Calculated properties

When Va_Ti⁰ (site 3 of 3) in Hf1 Mg2 O10 Ti3 (Cm) (supercell of 48 atoms) is calculated with GGA-PBEsol (remark: doubtful), the calculated widest gap near the Fermi level is 2.757 eV.
We ran GGA-PBEsol on the (100) surface of YScInN3 (P4/nmm) (8.3 Å film) and found that its surface energy is 2.18 J/m².
We ran r²SCAN on Ge2 In4 Sr3 (C2/m) and found that its density of states within about 0.2 eV of the Fermi level is 0.204 states/eV per atom.
When Mn substituting for Ag in AgInSe2 (R-3m) (1 in 7) is calculated with GGA-PBEsol, the substitution energy is -0.38 eV.